Computed values

[MACE-MPA-0 (machine-learned potential)] ordered TiPtNiIn0.5Al0.5 [P-4m2], under 3 GPa pressure (remark: without LO-TO splitting): highest zone-center phonon = 328 cm-1
[LAK] Fe7Pd2 [P-31m]: magnetic moment = 2.35 μB/atom
[DFT (PBEsol)] L21 AlCo2Nb, [001], [110] shear strain component = +3%: lowest optical phonon at the zone centre (negative if imaginary) = 203.3 cm⁻¹
[optB88-vdW] ordered Sn0.6Si0.4 [R-3m]: volume = 29.7 Å³/atom